Simulation summary

In3Ga2Sb4As (R3m)
functional: DFT (r2SCAN)
density of states within about 0.2 eV of the Fermi level: 0.059 states/eV per atom

Ag2PbSnS4 (C2/m), on the lattice of Ag2PbGeS4
functional: DFT-PBE
density of states within about 0.2 eV of the Fermi level: 0.216 states/eV per atom

Zn3O2Te (Imm2)
functional: DFT-PBE
density of states within about 0.2 eV of the Fermi level: 0.104 states/eV per atom

GeCdS2 (P4/mmm)
functional: LDA (VWN)
density of states within about 0.2 eV of the Fermi level: 0.084 states/eV per atom